{"formula": "NaTi₂TaN₄ (sodium titanium tantalum nitride)", "sg": "P6₃/mmc", "case": "spin-unpolarized", "xc": "r²SCAN", "incompressibility [GPa]": 196}